Calculated properties

We ran HSE on LaCF (C2/m) and found that its calculated band gap is 0.00 eV.
We ran HSE on Sr2CdBiAs (Cmc2_1) and found that its calculated band gap is 0.76 eV.
We ran HSE on Rb2PaPuSe4 (P2/m) and found that its calculated band gap is 0.00 eV.
We ran HSE on Ca(SH)Cl (C2/m) and found that its calculated band gap is 5.02 eV.